crystal & space group & method & remark & result \\
\hline
trigonal V6PtBa10O24 & P-3, #147 & r²SCAN+U & - & net spin moment 0.00 Bohr magnetons per atom \\
rhombohedral Sn2Co3Nb2 & R3m, #160 & r²SCAN & - & V/N 15.8 Å³ per atom \\
cubic Fe4ZrSc & F-43m, #216 & r²SCAN & - & net spin moment 1.16 Bohr magnetons per atom \\
triclinic V6Ni4Bi2Ag3NaO24 (1-10) & P-1, #2 & r²SCAN+U & perhaps lowered by a distortion & surface energy per unit area 0.62 J/m² \\